Simulation summary

Calculations on titanium at the Σ11 (113)[1-10] symmetric tilt boundary of body-centered cubic Mo (A = 0.99 nm² per solute) with DFT (r2SCAN) (remark: only its sign was checked against measurements) yield an effect of solute on work of separation, per solute atom, Rice-Wang (positive = cohesion-enhancing, negative = embrittling), ground-state solute site on either fracture surface of 0.24 eV and a change in work of separation per unit area (solute at its most stable site on either fracture surface) of 0.04 J/m2.